Calculated properties

## hafnium sulfide HfS3 (P21/m), Cd_S defect (site 3 of 3), 1 of 24 replaced
LDA results
calculated occupied-unoccupied gap: 0.000 eV

## manganese iron boride MnFeB2 (Amm2), Mn_Fe[0] defect, 24-atom supercell
HSE06 results
electronic DOS in a window of about ±0.4 eV centered on the Fermi energy: 0.213 states/eV per atom
near-EF spin polarization: -11.73 %
cell spin magnetic moment: 30.2 μB
largest on-site spin moment: 3.010 μB

## rubidium hafnium fluoride Rb2HfF6 (P-3m1), (11-20)-oriented surface, 6.1 Å thick layer
N12-SX results
calculated bandgap energy: 7.98 eV

## hafnium titanium silicide HfTi2Si2 (P4/mbm), Hf_Ti[0] defect, 30-site supercell, all Δμ = 0 relative to the elemental phases
HSE06 results
remark: doubtful: it includes the strain energy of another functional's geometry
formation energy E_f: 0.08 eV

## Ta-Ti-W-Mo compound TaTi2WMo2 (P4/mmm)
PBEsol results
B0: 209 GPa

## magnesium titanium carbide MgTi2C (R-3m), (11-20)-oriented surface, 4.6 Å thick layer
AM05 results
work function: 2.80 eV

## Zr3PtN (Cmcm)
optPBE-vdW results
remark: doubtful: it includes the strain energy of another functional's geometry
enthalpy of formation: -1.30 eV/atom

## CdGa2GeN4 (I-42m)
evGW0@PBEsol results
calculated bandgap energy: 2.34 eV

## NbV2Mo (P4/mmm), (110) surface, 8.7 Å film
PBEsol results
work function: 4.61 eV

## titanium tungsten palladium germanide Ti2WPd3Ge3 (Amm2), V_Ge[0] defect (next to 6 Pd, 2 Ti and 1 W), 36-atom supercell
PBEsol results
electronic DOS in a window of about ±0.4 eV centered on the Fermi energy: 0.720 states/eV per atom

## Hf-V-Mn compound HfVMn4 (F-43m), v_Hf[0] defect, 24-atom supercell
LDA (VWN) results
electronic DOS in a window of about ±0.4 eV centered on the Fermi energy: 1.450 states/eV per atom
near-EF spin polarization: 16.99 %
cell spin magnetic moment: 8.967 μB
largest on-site spin moment: 1.252 μB

## wolframite InNbO4, Si_In defect, 1 of 4 replaced
PBEsol+SOC results
remark: doubtful: the moment doesn't fit the electron count, so bands are partly filled on this k-mesh
cell spin magnetic moment: 0.717 μB
largest on-site spin moment: 0.337 μB
largest absolute orbital contribution to an atom's magnetic moment: 0.007 μB

## Cu1 O4 Se1 (C2/c), Ta_Se defect, 1 of 6 replaced
N12 results
remark: doubtful: it includes the strain energy of another functional's geometry
substitutional energy: -5.42 eV

## scandium bismuth sulfide Sc2BiS (C2/m)
r2SCAN results
electronic DOS in a window of about ±0.4 eV centered on the Fermi energy: 0.489 states/eV per atom
Hill shear modulus: 48.33 GPa
VRH-averaged elastic modulus E: 120.7 GPa
Poisson's ratio (Hill): 0.249
longitudinal sound velocity vl (polycrystalline): 4.804 km s⁻¹
aggregate shear-wave velocity VS: 2.779 km s⁻¹

## MgPd4Sb (C2/m), neutral Pd-on-Mg antisite, 36-atom cell, from the pure elements
PBEsol results
formation energy E_f: 1.11 eV

## ZnPSeS2 (C2/m), sheet, 2 layers
rVV10 results
energy of cleavage: 0.34 J/m2

## Rh8Cu (I4/mmm), (100) surface, 8.0 Å film
BLYP results
work function: 3.94 eV

## SrAu2Ga2 (Cmme), Hg substituting for Ga (5-fold site), 1 in 12
HSE06 results
substitutional energy: 0.48 eV

## chromium vanadium telluride Cr4VTe8 (P-3m1), Sn_Cr defect (8-fold site), 1 of 8 replaced
PBEsol results
lattice parameter a: 7.710 Å
lattice parameter c: 6.602 Å
average nearest-neighbor distance at the 8-coordinate dopant site: 3.236 Å
volume change per atom: 10.75 %

## gold tin antimonide Au3SnSb2 (I4/mmm), Ga_Sn defect, 1 of 5 replaced
HSE06 results
remark: doubtful: it includes the strain energy of another functional's geometry
substitutional energy: 0.08 eV

## zirconium vanadium nitride Zr2VN3 (Immm)
MACE-MPA-0 (machine-learned potential) results
volume: 11.3 A^3/atom

## K2MgGeS4 (C2), (100) surface, 7.1 Å film
r2SCAN results
VBM depth below vacuum: 4.87 eV

## indium gallium selenide In3GaSe4 (Cm), Zn_In defect (site 3 of 3), 1 of 12 replaced
rVV10 results
remark: doubtful: it relaxed to a cell whose proportions differ from the given one's by over 8%
substitutional energy: 0.32 eV

## Cu-Al compound Cu2Al3 (P-3m1), Zn_Cu defect, 1 of 12 replaced
HSE06 results
substitutional energy: 1.18 eV